Compound  Space group  System  Theory  Remark  Result
magnesium-doped ZrO$_{2}$ in the polar Pca2_1 phase, Mg on 3.12% of cation sites with compensating V_O on 1.56% of O sites  -  fully relaxed, single Zr$_{31}$MgO$_{63}$ SQS  r2SCAN meta-GGA  not checked against measurements  a 5.277 Å; lattice constant b 5.070 Å; lattice parameter c 5.107 Å
wz-Al$_{0.67}$Sc$_{0.33}$N with Si and compensating vacancies on 12.5% and 4.17% of the cation lattice sites, respectively  -  fully relaxed, single Al$_{24}$Sc$_{16}$Si$_{6}$N$_{48}$ SQS  DFT (PBEsol)  not checked against measurements  a 3.249 Å; lattice parameter c 4.974 Å
(Be, Si)-codoped w-AlN with Be on 16.7% and Si on 16.7% of cation sites  -  fully relaxed, single Al$_{32}$Be$_{8}$Si$_{8}$N$_{48}$ SQS  DFT-LDA  not checked against measurements  a 3.021 Å; lattice parameter c 4.840 Å
(10$\bar{1}$0)-plane 180° domain wall of wz-Al$_{0.833}$Mg$_{0.083}$Ti$_{0.083}$N  -  IDB* boundary (zigzag), random-alloy model with 216 sites, one configuration only  r²SCAN+rVV10  -  monodomain lattice parameter a 3.146 Å; single-domain lattice constant c 4.982 Å
polar orthorhombic (Pca21) HfO2 with Sc on 6.25% of the cation sites and compensating vacancies on 1.56% of the O sites  -  (001) film at -2% biaxial strain, one quasi-random Hf30Sc2O63 cell  DFT-LDA  not checked against measurements  a 5.071 Å; lattice constant b 4.877 Å; lattice parameter c 5.080 Å
calcium-doped Hf$_{0.5}$Zr$_{0.5}$O$_{2}$ in the polar Pca2_1 phase, Ca on 3.12% of cation sites with compensating V_O on 1.56% of O sites  -  fully relaxed, single Zr$_{16}$Hf$_{15}$CaO$_{63}$ SQS  HSE06 hybrid DFT  not checked against measurements  a 5.259 Å; lattice constant b 5.051 Å; lattice parameter c 5.092 Å
strontium-doped HfO$_{2}$ in the polar Pca2_1 phase, Sr on 3.12% of cation sites with compensating V_O on 1.56% of O sites  -  (001) film, biaxial strain ε = -3%, one quasi-random cation arrangement in a Hf$_{31}$SrO$_{63}$ cell  DFT (PBEsol)  not checked against measurements  a 5.083 Å; lattice constant b 4.872 Å; lattice parameter c 5.173 Å
wurtzite Al$_{0.75}$Sc$_{0.25}$N doped with 12.5% B on the cation sites  -  fully relaxed, single Al$_{30}$Sc$_{12}$B$_{6}$N$_{48}$ SQS  DFT-LDA  not checked against measurements  a 3.180 Å; lattice parameter c 4.794 Å
neodymium-doped HfO$_{2}$ in the polar Pca2_1 phase, Nd on 6.25% of cation sites with compensating V_O on 1.56% of O sites  -  (111) film, biaxial strain ε = +2%, one quasi-random cation arrangement in a Hf$_{30}$Nd$_{2}$O$_{63}$ cell  r2SCAN meta-GGA  not checked against measurements  a 5.321 Å; lattice constant b 5.100 Å; lattice parameter c 5.129 Å
Rh$_{3}$InPbS$_{2}$  #166  -  r2SCAN meta-GGA  -  lattice parameter a (hexagonal setting) 5.683 Å; lattice parameter c (hexagonal setting) 13.809 Å
rock salt GaN with In on 4.17% of the cation sites  -  stress-free, one quasi-random Ga46In2N48 cell  r²SCAN+rVV10  not checked against measurements  a 4.231 Å
polar orthorhombic (Pca21) HfO2 with uncompensated vacancies on 3.12% of the O sites  -  (111) film at +2% biaxial strain, Hf32O62 cell  r²SCAN+rVV10  not checked against measurements  a 5.277 Å; lattice constant b 5.059 Å; lattice parameter c 5.059 Å